First-principles data

| Crystal | Space group | System | Functional | Remark | Result |
|---|---|---|---|---|---|
| AlBAs2 | P-4m2 | +1% biaxial strain parallel to (001) | mBJ+SOC | - | calculated direct gap Eg,dir 1.218 eV |
| TeSe2 | C2/m | -1.5% biaxial strain in the (100) plane | rev-vdW-DF2 | - | elastic strain energy 2.943 meV atom⁻¹; mean in-plane normal stress in the tension-positive convention -0.990 GPa |
| ordered Zr1.5Ti0.5Pd | Amm2 | - | PET-OMat-S (machine-learned potential) | - | polycrystalline transverse sound velocity 2.237 km s⁻¹; Debye temperature ΘD from the average sound velocity 279.7 K |
| Pb6S5Se | C2/m | - | r2SCAN | doubtful | CBM effective mass 0.17 m₀ |